Calculated properties

Q: What does HSE06 on r2SCAN geometries give for an O atom (bonded to 3 In; 2.63 Å from the defect) at interstitial H (charge -1; as H on metal; nearest metals Zn at 1.6 Å, In at 2.1 Å, In at 2.6 Å, In at 3.0 Å and In at 3.4 Å) in In-Ga-Zn oxide (amorphous, 2:1:2 metal atomic ratio) (remark: such values missed their lab check; a learned potential made the glass; usually not the lowest form at this charge)?
A: The ¹⁷O quadrupolar coupling constant C_Q is 5.19 MHz.

Task: estimate the LAK on r2SCAN geometries result for an O atom (bonded to 4 Zn; 3.29 Å from the defect) at interstitial H (charge +1; as a hydroxyl; nearest metals Zn at 2.6 Å, Zn at 2.6 Å, Zn at 2.7 Å, Zn at 3.1 Å and Ga at 3.4 Å) in amorphous Ga-Zn oxide (Ga:Zn = 1:5) (remark: such values missed their lab check; a learned potential made the glass; includes a lasting rearrangement of the glass).
Answer: ¹⁷O quadrupolar coupling constant C_Q 1.22 MHz

Q: What does r2SCAN give for an O atom (bonded to 1 In and 2 Ga; 2.66 Å from the defect) at interstitial H (charge -1; as H on metal; nearest metals Ga at 1.5 Å, In at 2.2 Å, Ga at 2.7 Å, Ga at 3.1 Å and Ga at 3.2 Å) in amorphous ternary oxide containing indium and gallium in a mole ratio of 1 to 5 (remark: such values missed their lab check; a learned potential made the glass; usually not the lowest form at this charge)?
A: The ¹⁷O quadrupolar coupling constant C_Q is 4.69 MHz and the EFG asymmetry parameter η is 0.28.

Task: estimate the HSE06 on r2SCAN geometries result for an O atom (bonded to 1 In and 3 Ga; 3.21 Å from the defect) at an O vacancy holding one H (charge -1; as H on metal; the missing O was bonded to 3 In and 1 Ga; nearest metals Ga at 1.7 Å, In at 2.0 Å, In at 2.4 Å, In at 2.7 Å and In at 2.9 Å) in amorphous ternary oxide containing indium and gallium in a mole ratio of 1 to 1 (remark: such values missed their lab check; a learned potential made the glass; the structure isn't a minimum in HSE06; it may ionize in a larger cell; metals trap two of the electrons, and in HSE06 such forms are almost never as stable as charge +1).
Answer: ¹⁷O quadrupolar coupling constant C_Q -2.85 MHz

Task: estimate the HSE06 on r2SCAN geometries result for an O atom (bonded to 1 In and 3 Ga; 3.63 Å from the defect) at an O vacancy holding two H (charge 0; as two H on metals; the missing O was bonded to 2 In and 2 Ga; nearest metals Ga at 1.6 Å, Ga at 1.9 Å, In at 2.9 Å, In at 3.4 Å and In at 3.5 Å) in In-Ga-Zn oxide (amorphous, 3:2:1 metal atomic ratio) (remark: such values missed their lab check; a learned potential made the glass; includes a lasting rearrangement of the glass).
Answer: ¹⁷O quadrupolar coupling constant C_Q 1.98 MHz

Q: What does HSE06 on r2SCAN geometries give for an O atom (bonded to 3 In at 2.08 to 2.13 Å) in amorphous ternary oxide containing indium and gallium in a mole ratio of 2 to 1 (defect-free, melt-quenched sample 4) (remark: such values missed their lab check; a learned potential made the glass)?
A: The ¹⁷O quadrupolar coupling constant C_Q is 3.54 MHz.

Q: What does HSE06 on r2SCAN geometries give for an O atom (bonded to 3 In at 2.06 to 2.14 Å) in In-Ga-Zn oxide (amorphous, 3:1:1 metal atomic ratio) (defect-free, melt-quenched sample 6) (remark: such values missed their lab check; a learned potential made the glass; the sign means little, as η is near 1)?
A: The ¹⁷O quadrupolar coupling constant C_Q is 4.01 MHz.

Task: estimate the HSE06 on r2SCAN geometries result for an O atom (bonded to 3 In and 1 Ga at 1.95 to 2.26 Å) in In-Ga-Zn oxide (amorphous, 2:1:1 metal atomic ratio) (defect-free, melt-quenched sample 8) (remark: such values missed their lab check; a learned potential made the glass; the sign means little, as η is near 1).
Answer: ¹⁷O quadrupolar coupling constant C_Q -2.04 MHz